{"formula": "N atom adsorbed on Ru(0001) precovered with 1.9 methylcyclopentadienyl (MeCp) groups per nm²", "case": "periodic surface cell of 1.59 square nanometres", "xc": "rev-vdW-DF2", "remark": "this method missed its lab check on clean surfaces; the clean surface's cell may differ in width", "weakening of adsorption relative to the clean surface (positive if weaker) [eV]": -0.01}